Calculated properties

Formula; Case; Method; Share of the lattice thermal conductivity that is tunnelling between modes at 300 K by the Boltzmann equation in r2SCAN, with one element's mass changed [%]; Share of the heat-carrying phonons' scattering that is by four-phonon collisions at 300 K by the Boltzmann equation in r2SCAN, with one element's mass changed [%]; Free path beyond which half of the heat is carried at 300 K by the Boltzmann equation in r2SCAN, with one element's mass changed [nm]; Lattice thermal conductivity along a at 300 K by the Boltzmann equation in r2SCAN, with one element's mass changed [W/(m K)]; Lattice thermal conductivity along b at 300 K by the Boltzmann equation in r2SCAN, with one element's mass changed [W/(m K)]; Lattice thermal conductivity along c at 300 K by the Boltzmann equation in r2SCAN, with one element's mass changed [W/(m K)]
defect chalcopyrite HgIn2Te4; temperature: 300, mass of: Hg, mass: 65.4; Boltzmann equation in r2SCAN+rVV10, with Hg's mass set to 65.4; 2.80; 15.7; 46.3; 2.06; 2.06; 2.12